{"compound": "a single Ru adatom on Cu(100)", "method": "RPBE", "remark": "the same calculation in r2SCAN+rVV10 missed its lab check on barriers", "lowest-barrier direction's hop activation energy [eV]": 0.771, "E_exch, barrier for swapping with a top-layer atom [eV]": 0.603}